At the r2SCAN+rVV10 level, Cu2ReCl6 [R-3, #148] shows an electron effective mass in the ab plane of 2.4 m_e and an effective electron mass in the c direction of 5.6 m_e. At the r2SCAN+U level, NaCoF4 [P2_1/c, #14] shows a minimum cobalt–fluorine bond distance d_min of 1.82 Å and a minimum sodium–fluorine bond distance d_min of 2.22 Å.